Simulation summary

Crystal  Space group  System  Method  Remark  Result
hydroxylated hexagonal La2O3(0001), with 10.0 OH per nm²  -  C atom (in C4H12HfN2; bonded to 3 H and N; one of 4 alike) of the adsorbed product of the step O-H* + O-Hf(NMe2)3* → (O)2Hf(NMe2)2* + HNMe2 (earlier: Hf(NMe2)4 binds at O-H and loses NMe2 as HNMe2), coverage 0.83 per nm²  r2SCAN ΔSCF on r2SCAN+rVV10 geometries  not checked against measurements; one of several forms of this termination; the surface is metastable, as it has a lower form; the product may have lower forms  initial-state part of the C 1s shift relative to C bonded to 3 H and N in gaseous Hf(NMe2)4, a mean over 8 such atoms -0.86 eV
originally bare monoclinic ZrO$_{2}$($\bar{1}$11) on which O has been replaced by 2 Cl at 3.0 per nm²  -  recoil ejection of ZrCl from the surface, kick along the outward surface normal applied to ZrCl as a unit, bridging ligands included, 4 Zr-O, 1 Zr-Cl and 1 Cl-Zr surface bonds, Zr 2.35 Å beneath the topmost atom, 1.33 nm² supercell, T = 0 K  RPBE on r2SCAN geometries  not checked against measurements  rigid separation energy of neutral ZrCl from the surface (no atoms relaxed) 16.66 eV
amorphous ternary oxide containing indium and gallium in a mole ratio of 1 to 1  -  In atom (with a share of the trapped electrons; neighbours O at 2.11, 2.19 and 2.24 Å; nearest metal Ga at 2.62 Å; 1.77 Å from the defect) at an O vacancy holding one H (charge -1; as H on metal; the missing O was bonded to 2 In and 1 Ga; nearest metals Ga at 1.5 Å, In at 1.8 Å, In at 2.3 Å, Ga at 3.0 Å and Ga at 3.3 Å)  r2SCAN ΔSCF  not checked against measurements; a learned potential made the glass; it may ionize in a larger cell; metals trap two of the electrons, and in HSE06 such forms are almost never as stable as charge +1; without the cell's charged background, about 0.2 eV higher per unit of positive charge  ΔE$_{B}$(In 3d) with respect to the pristine-film In average -0.35 eV
hydroxylated wz-ZnO(0001) with 5.6 bridging OH per nm²  -  reaction O-InMe(dmp)* + H2O → O-In(OH)(dmp)* + CH4 (co-reactant's ligand exchange; following O-H* + InMe2(dmp) → O-InMe(dmp)* + CH4; the grafted In is bonded to one O and one OH of the surface; dmp = 3-dimethylaminopropyl), in-plane supercell area 1.08 nm²  r2SCAN+rVV10  not checked against measurements; the polar slab has an unscreened field; the reference surface relaxed to a lower form  E$_{ads}$ of the unreacted molecule (negative = bound) -1.09 eV; reaction energy ΔE, separated reactants → separated products, at the most favorable site found -0.88 eV
bare Si(111)-(2×2) with adatoms and rest atoms  -  etch step NF3(g) → F (on 1 Si) + NF2 (on 1 Si) (NF3 breaking its N-F bond), 1.54 nm² slab cell  r2SCAN+rVV10  not checked against measurements  activation energy from the adsorbed state 0.32 eV; transition-state energy relative to the separated reactants 0.10 eV; reverse barrier 5.12 eV; overall energy barrier (largest energy rise from any state to any later state) 0.32 eV
Ir_i in amorphous Ta$_{2}$O$_{5}$  -  charge state 0, averaged over the lowest-energy site in each cell  HSE06 on r2SCAN geometries  not checked against measurements; a learned potential made the glass  solution energy relative to an isolated Ir atom -2.88 eV
beta-Ga2O3  C2/m  Hf on Ga's site next to a vacancy of O, on the Ga site with 6 O neighbours at a mean 2.00 Å and the O site with 4 Ga neighbours at a mean 2.01 Å, net spin 1 μB at charge +2 and 0 μB at charge +1, in a metastable form at charge +2 and +1  r2SCAN  one charge is never the lowest (negative U); the pair isn't bound at some charges; such barriers missed their lab check, and real ones can be far lower  classical e⁻ capture barrier (CCD curve crossing, q$_{initial}$ = +2) 0.07 eV; nonradiative electron capture barrier in the Marcus approximation, charge state +2 before capture 0.05 eV
clean (110) surface of molybdenum  -  band of the antisymmetric C-H stretch of CH3 bonded to Si (2 modes per cell) at the reacting site before the step Cl* + SiMe3* → SiMe3Cl (earlier: SiMe3Cl dissociates at its bond to Cl), 1.1 nm² per periodic cell  PBEsol  -  average interatomic distance in the bonds that stretch 1.103 Å
Ti  P6$_{3}$/mmc  triangle-shaped islands containing 15 Ti adatoms each on a (0001) terrace, no reconstruction, monatomic height, on regular lattice sites, (6×6) surface cell, bounded by A-type (square microfacet) and B-type (triangular microfacet) steps, respectively  r2SCAN+rVV10 on rescaled PBEsol geometries  not checked against measurements; run without spin, though a magnetic state may lie lower; includes the corners and the periodic images  relative energy of the island with A-type edges with respect to the one with B-type edges 76.0 meV; energy of the A-step island relative to the B-step island, per interatomic spacing along the perimeter 4.6 meV
clean GaN(0001) 2x2, Ga adatom model  -  neutral Sb atom on N's site, in-plane supercell area 1.05 nm²  rev-vdW-DF2//r2SCAN+rVV10  r2SCAN+rVV10 missed its lab check; a structure isn't fully relaxed; includes a rearrangement of the surface; its electronic state is in doubt  E$_{seg}$ (layer 6 → layer 2), negative if favorable -3.36 eV
a-InGaZnO (In:Ga:Zn = 1:3:6)  -  Zn atom (bonded to 4 O; 3.88 Å from the defect) at interstitial H (charge -1; as a hydroxyl; nearest metals Ga at 2.3 Å, Zn at 2.3 Å, Zn at 2.6 Å, Zn at 2.7 Å and Zn at 2.8 Å)  HSE06 on r2SCAN geometries  such values missed their lab check; a learned potential made the glass; metals trap two of the electrons, and in HSE06 such forms are almost never as stable as charge +1; the sign means little, as η is near 1  ⁶⁷Zn quadrupole coupling constant (C_Q) -21.2 MHz
CH$_{3}$O(ads) → HCHO(ads) + H(ads) on RuAl(110) with mixed Al/Ru termination  -  -  harmonic transition-state theory on RPBE//rev-vdW-DF2  -  log10 of the forward rate constant in s⁻¹ at 200 °C 5.7; log10 of the forward rate constant in s⁻¹ at 300 °C 6.8; log10 of the forward rate constant in s⁻¹ at 400 °C 7.7; log10 of the backward rate constant in site⁻¹ s⁻¹ at 300 °C and unit coverages 5.8
the aqueous cleavage of the Si-O bond of Si(OH)3-OGe(OH)3 (a cluster model of SiGe's oxide) by two HF  -  3 further explicit waters, etchant at 1 mol/L, its parts already together, associative path  LC-ωPBE-D3(BJ)/SMD//B3LYP-D4  this method missed its lab check  Gibbs free energy of association of the separated reactants into the reactant complex at 25 °C 25.3 kJ mol⁻¹; ΔG‡(TS1) vs. separated reactants (Si–F formation, 25 °C) 56.5 kJ mol⁻¹; free energy of the adduct intermediate relative to the isolated reactants at 25 °C 34.6 kJ mol⁻¹; Gibbs free energy ΔG at 25 °C of the second transition state, in which the Si–O bond breaks and H is transferred, referenced to infinitely separated reactants 44.4 kJ mol⁻¹; Gibbs free energy of the product complex relative to the separated reactants at 25 °C 3.4 kJ mol⁻¹
surface reaction ScI$_{3}$(ads) → ScI$_{2}$(ads) + I(ads) on Al/Sc-terminated Al$_{3}$Sc(111) initially covered with C$_{2}$H$_{5}$ at 5.2 per nm²  -  slab cell with a surface area of 1.16 nm²  harmonic transition-state theory on rev-vdW-DF2  this method missed its lab check on clean surfaces' barriers; the layer rearranges into a higher form than its reference, and a lower one may exist; getting through the layer probably has a higher barrier; only an estimate, as no saddle converged; may be too fast, as any rise to the separated fragments isn't counted  log10 of the forward rate constant in s⁻¹ at 200 °C 0.4; log10 of the forward rate constant in s⁻¹ at 300 °C 2.4; log10 of the forward rate constant in s⁻¹ at 400 °C 3.9; log10 of the reactive sticking probability at 300 °C, assuming no blocking by the layer -3.7
amorphous ternary oxide containing indium and zinc in a mole ratio of 5 to 1  -  O atom (bonded to 3 In; 2.61 Å from the defect) at interstitial H (charge +1; as a hydroxyl; nearest metals In at 2.6 Å, In at 2.7 Å, In at 2.7 Å, In at 2.8 Å and In at 2.8 Å)  r2SCAN  such values missed their lab check; a learned potential made the glass  electric quadrupole coupling constant C_Q of the O-17 nucleus 4.74 MHz; electric field gradient asymmetry parameter 0.69
2H-AlN  -  scandium on the aluminum site next to beryllium on the aluminum site, charge +1, spin 1, about C1 symmetry, nucleus: N with 1 Be at 1.71 Å, 2 Al at 1.94 to 1.97 Å and 1 Sc at 2.14 Å, 3.23 Å from the atom with the most spin  HSE06  -  ¹⁴N principal hyperfine coupling constant (smallest in magnitude) -2.25 MHz; ¹⁴N HFC principal value A$_{ii}$ (second largest in magnitude) -3.94 MHz; A(¹⁴N) principal value (largest in magnitude) 44.1 MHz; core polarisation term of the ¹⁴N isotropic HFCC -16.4 MHz
InAl3As4  P-43m  Bi on As's site, an ordered alloy  r2SCAN  -  minimum Bi–Al interatomic distance in charge state +1 2.70 Å; distance of the Bi atom from the lattice site, charge +1 0.07 Å
Al4Sb3As  P-43m  Ga on Al's site, an ordered alloy  r2SCAN+rVV10  -  Bader charge of the Ga atom in charge state 0 0.49 e
the reaction TiF4* → TiF3* + F* on Al-terminated γ-TiAl(110) precovered with 3.7 CH3CH(CH2)CH3 per nm²  -  1.37 nm² cell  harmonic transition-state theory on rev-vdW-DF2  this method missed its lab check on clean surfaces' barriers; the surface itself rearranges; may include a further rebuilding of the surface; may be too fast, as any rise to the separated fragments isn't counted  log10 of the forward rate constant in s⁻¹ at 200 °C 4.3; log10 of the forward rate constant in s⁻¹ at 300 °C 5.8; log10 of the forward rate constant in s⁻¹ at 400 °C 6.9
SiH(NMe2)3 adsorbed on bare GaAs(110)  -  not dissociated, surface concentration 0.74E14 cm-2  r2SCAN+rVV10  -  shortest N(adsorbate)-Ga(surface) bond length 2.14 Å; largest change in silicon-nitrogen bond length on adsorption 0.129 Å; largest change in carbon-nitrogen bond length on adsorption 0.041 Å
cyclo[C(CH2CH3)CH2CH2CHCH] adsorbed on Al-terminated NiAl(100)  -  -  optB88-vdW//rev-vdW-DF2  the same calculation in rev-vdW-DF2 missed its lab check  ΔE$_{f}$ [CH$_{4}$(g)/H$_{2}$(g) reference] 4.22 eV
reaction H$_{2}$* → 2 H* on Si-terminated tetragonal WSi$_{2}$(112) precovered with 12.1 O per nm²  -  slab cell with a surface area of 1.24 nm²  optB88-vdW//rev-vdW-DF2  the same calculation in rev-vdW-DF2 missed its lab check on clean surfaces' barriers; the barrier may be too high, as the path starts above the reactants' lowest state; the surface itself rearranges; the layer rearranges into a higher form than its reference, and a lower one may exist; may include a further rebuilding of the surface  transition-state energy relative to the gas-phase reactant 0.88 eV; transition-state energy relative to that on the clean surface, both referenced to the gas phase 0.25 eV
crystalline SnF$_{4}$  I4/mmm  etch reaction SnF4(s) + 3 HBr(g) → SnFBr3(g) + 3 HF(g)  ωB97M-V//r2SCAN+rVV10  only r2SCAN+rVV10 has a lab check's verdict  overall ΔE per removed atom 0.23 eV
amorphous ternary oxide containing gallium and zinc in a mole ratio of 5 to 1  -  Zn atom (bonded to 4 O; 3.71 Å from the defect) at an O vacancy holding one H (charge -1; as H on metal; the missing O was bonded to 3 Ga; nearest metals Ga at 1.9 Å, Ga at 2.0 Å, Ga at 2.5 Å, Ga at 2.9 Å and Zn at 3.0 Å)  LAK on r2SCAN geometries  such values missed their lab check; a learned potential made the glass; metals trap two of the electrons; includes a lasting rearrangement of the glass  ⁶⁷Zn quadrupole coupling constant (C_Q) 27.8 MHz
amorphous HfO$_{2}$ film on amorphous InGa$_{3}$Zn$_{2}$O$_{8}$  -  O atom (bonded to 1 H at 0.98 Å and 2 Hf at 2.22 to 2.40 Å; bonded to the added H; 0.7 Å into the amorphous InGa3Zn2O8 from the interface) at interstitial H (charge +1; 0.9 Å into the amorphous InGa3Zn2O8 from the interface) in a stack  r2SCAN ΔSCF on HSE06 geometries  atoms' shifts narrowly missed their lab check; one small model of the interface  defect-induced shift in the O 1s binding energy of the same atom 1.68 eV
anti-aligned van der Waals bilayer of MgCl$_{2}$ with an AbC bottom layer and a CbA top layer  -  site order: bottom to top, uppercase = anion  optB86b-vdW  not checked against measurements  energy referenced to the AbC AcB stacking order 49.20 meV per unit cell; vertical separation between the closest atomic planes of neighboring layers 3.600 Å
a-InGaZnO (In:Ga:Zn = 1:4:1)  -  102 O atoms, defect-free quenched configuration #7  HSE06 on r2SCAN geometries  such values missed their lab check; a learned potential made the glass  all-site mean magnitude of C_Q (e²qQ/h) for ¹⁷O 4.46 MHz; mean absolute ¹⁷O quadrupolar coupling constant C_Q over the 3 sites coordinated by 2 metal atoms 5.74 MHz; mean absolute ¹⁷O quadrupolar coupling constant C_Q over the 67 sites coordinated by 3 metal atoms 5.25 MHz; mean absolute ¹⁷O quadrupolar coupling constant C_Q over the 32 sites coordinated by 4 metal atoms 2.69 MHz
layered hexagonal phase of GaN containing zinc at 12.5% and tin at 12.5% of the cation sites, constrained to stay flat  -  cell and ions relaxed to zero stress, single Ga$_{36}$Zn$_{6}$Sn$_{6}$N$_{48}$ SQS cell  r2SCAN+rVV10  -  average AIM (Bader) charge of Ga 1.69 e; average AIM (Bader) charge of Sn 2.14 e; average AIM (Bader) charge of Zn 1.14 e; average AIM (Bader) charge of N -1.68 e
interstitial O in amorphous InGaZnO4 (cooled at 3 K/ps)  -  at a site where it rests at charge 0 as a peroxide ion, with O bonded to Zn at 2.08 Å, Ga at 2.20 Å, Zn at 2.21 Å, and O bonded to Ga at 1.93 Å, In at 2.20 Å  HISS  a learned potential made the glass; not checked against measurements, and a related check on crystals missed; a single hole may be bound too weakly; one site in one model; includes a lasting rearrangement of the glass  E$_{c}$ − ε(1−/2−) 1.79 eV; ε(1−/2−) − E$_{v}$ 1.60 eV
hydroxylated monoclinic HfO2(-111), with 2.3 terminal OH and 2.3 bridging OH per nm²  -  band of the Mo-O stretch of OH bonded to Mo (one mode per cell) at the reacting site after the step O-MoO2Cl* + H2O → O-MoO2(OH)* + HCl (earlier: MoO2Cl2 binds at O-H and loses Cl as HCl), 1.3 nm² cell  rev-vdW-DF2  not checked against measurements; the product may have lower forms  integrated IR absorption intensity per cell, polarised along the surface normal 83 km/mol
hydroxylated α-Al$_{2}$O$_{3}$(0001) with a bridging OH density of 15.3 nm⁻²  -  band of the antisymmetric deformation of CH3 bonded to Si (6 modes per cell) at the reacting site before the step O-SiMe3* + TiCl4 → O-TiCl3* + SiMe3Cl (earlier: SiMe3(NMe2) binds at O-H and loses NMe2 as HNMe2), 1.4 nm² per periodic cell  rev-vdW-DF2  not checked against measurements  integrated IR absorption intensity per cell, polarised along the surface normal 8.7 km/mol
antimony substituted on an Si site at the coincidence interface of tetragonal MoSi$_{2}$(110) with TiN(001)  -  solute coverage 1 atom per 1.06 nm², 6:12 coincidence cell, 1.7° rotation, TiN strained 2.7% and -3.8%  PBEsol  the same calculation in r2SCAN missed its lab check; an idealized interface, with no sites tried inside the TiN  Rice-Wang strengthening energy per solute atom (positive = strengthening, negative = embrittling), solute remaining on the TiN surface 0.74 eV